Computed values

- C$_{24}$H$_{20}$O$_{2}$N$_{8}$S$_{16}$ (P$\bar{1}$), (001)-oriented surface: r2SCAN+rVV10 surface energy 0.20 J/m²